Calculated properties

Task: estimate the PBEsol result for NaAgIn2Se4 in Fmm2.
Answer: mean atomic volume 28.6 Å3/atom

Q: What does HSE06 give for Co4NiVS8 in R3m ((0001) biaxial strain, ε = +1%) (remark: doubtful: the step to a band edge, which was taken from another method's bands, may not hold here)?
A: The computed E_gap is 0.20 eV.